DFT results

HfO2(001) (monoclinic, clean surface), C atom (bonded to 3 H and C; one of 3 alike) of intact adsorbed GaEt3, coverage 0.95 per nm²
functional: r2SCAN ΔSCF on r2SCAN+rVV10 geometries
remark: not checked against measurements; the surface is metastable, as it has a lower form
C 1s XPS chemical shift vs. C bonded to 3 H and one C in gaseous TEGa: -0.52 eV
initial-state part of the C 1s shift (relative to C bonded to 3 H and C in gaseous GaEt3): 0.75 eV
ΔBE_fs of C 1s referenced to C bonded to 3 H and C in gaseous GaEt3: -1.27 eV

amorphous SiO2 surface with 4.1 OH groups per nm², band of the Si-O stretch of OH bonded to Si (the lower in wavenumber of 2 such; one mode per cell) at the reacting site after the step O-H* + O-MoOCl3* → (O)2MoOCl2* + HCl (earlier: MoOCl4 binds at O-H and loses Cl as HCl), 1.5 nm² cell
functional: rev-vdW-DF2
remark: one small patch, and a learned potential made the glass; the product may have lower forms
average length of the bonds undergoing the stretching vibration: 1.642 Å

intermediate in the aqueous cleavage of the Si-O bond of Si(SiH3)3-OH (a cluster model of silicon) by water, 3 further explicit waters, in pure water, associative path; at this point: adduct
functional: B3LYP-D4/C-PCM
silicon–oxygen separation along the bond to the leaving group: 1.732 Å

(10-10)-oriented AlN surface, otherwise free of adsorbates, reaction GaCl2* → GaCl* + Cl* (decomposition of an adsorbed fragment; the group's Cl moves to a surface Al atom that is three or more bonds from its site, and its Ga atom bonds to a surface N atom that is two bonds from its site) at two bonded surface atoms (Al-H and N-GaCl2), 1.23 nm² cell
functional: transition-state theory on r2SCAN+rVV10
remark: this method missed its lab check on barriers; the surface rearranged as it relaxed
decimal logarithm of the barrier-crossing rate constant in s⁻¹ from the initial state at 1100 °C: 11.9
decimal logarithm of the barrier-crossing rate constant in s⁻¹ from the initial state at 1350 °C: 12.0
decimal logarithm of the barrier-crossing rate constant in s⁻¹ from the initial state at 1600 °C: 12.1

Ru(Me-amd)2(CO)2 adsorbed on Ru(0001) precovered with 12.6 Si per nm², 1.59 nm² cell, Me-amd: N,N'-dimethylacetamidinate
functional: rev-vdW-DF2
remark: this method missed its lab check on clean surfaces; the surface itself rearranges; an adsorbed state may be short-lived; the layer has a lower arrangement that the search missed; the search may have missed a lower arrangement of the layer; the clean surface was searched harder than the layer; it binds differently on the clean surface
adsorption energy difference from the bare surface (positive if weaker): 3.83 eV

individual Na adatom on the (2×1) reconstruction of Si(100) with all dimer atoms singly H-terminated
functional: r2SCAN+rVV10
remark: this method missed its lab check on metal adatoms; may depend on the cell and k-mesh
adatom adsorption energy, E_ads = E(slab+atom) − E(slab) − E(atom): -1.093 eV